Zr3Ni [I-42m] by r²SCAN → rigidity modulus 17 GPa, Young's modulus 50 GPa
Ni3Pd [P4/mmm] by r²SCAN → density 10.00 g/cm^3, E_compound − E_competing phases 52 meV atom⁻¹, cohesive energy Ec 4.47 eV atom⁻¹, density of states at the Fermi energy 1.27 per eV per atom
MgCdAs4 [P21/c] by G0W0 with spin-orbit coupling → calculated E_gap 0.88 eV
cinnabar-type mercury selenide, H_i by r²SCAN, against HSE06's band edges (remark: relaxed again to a volume 11% larger than its try's) → donor depth below Ec 0.21 eV, EA − EV 1.56 eV, depth of the defect's deepest level from the nearer band edge 0.21 eV, H⁺ interstitial formation energy at the valence band edge 0.33 eV
Nb2VO3 [P4/mmm] by PBEsol → rigidity modulus 153 GPa, Young's modulus 384 GPa
Hf2Au4ZnIn [P4/mmm] by r²SCAN → cell volume per atom 18.3 Å3/atom
HfMo2O6 [P21/c], (10-1) surface plane by r²SCAN → surface energy 1.55 J/m²
Bi3O2SeSI [P4nc] by r²SCAN+rVV10 → calculated E_gap 0.90 eV
GdSi62P [R3m], (11-20) surface plane by r²SCAN (remark: may be polar) → surface energy 1.46 J/m²
Dy9Y6H4O15F11 [Cm] by r²SCAN → ΔHf -3.77 eV atom⁻¹
LiInTe [P4/nmm] by r²SCAN+rVV10 → density 5.10 g/cm^3, E_compound − E_competing phases 138 meV atom⁻¹, cohesive energy Ec 2.86 eV atom⁻¹
AgAu2TaSe4 [P-42m], (101) surface by r²SCAN+rVV10 (remark: perhaps lowered by a distortion) → surface energy 0.46 J/m²